crystal; system; functional; remark; transition level above valence band of Al0.25Ga0.75N (+3/0) [eV]
Ga vacancy near the interface of Si3N4 on polar Al0.25Ga0.75N; Al0.25Ga0.75N side of interface 1 (metal face (0001), against Si3N4), 5.8 Å deep, coordinated by 4 N; TASK; "one site in one model; the defect moves or rebonds away from this site; the same calculation in HSE06 missed its lab check"; 0.30